Simulation summary

compound; space group; functional; direct absorption onset at α = 1 μm⁻¹ [eV]; calculated blueshift of the absorption onset from the bandgap [eV]; direct absorption onset at α = 10 μm⁻¹ [eV]; direct absorption coefficient at 589 nm [per μm]; ideal solar conversion efficiency of a 0.5 micron thick PV cell without phonon-assisted absorption [%]
V3OF11; Pc, #7; r2SCAN+U+rVV10 shifted to the HSE06 gap; 4.66; 0.99; 5.44; 0.00; 0.1
C7H6F2; P21/c, #14; r2SCAN+rVV10 shifted to the HSE06 gap; 5.34; 0.03; 5.50; 0.00; 0.0
Cs2SiSeS2; C2/m, #12; r2SCAN+rVV10 shifted to the HSE06 gap; 4.13; 0.36; 4.53; 0.00; 0.0
TlCeMgBr6; P-31c; r2SCAN+U shifted to the HSE06 gap; 5.59; 1.08; 6.88; 0.00; 0.0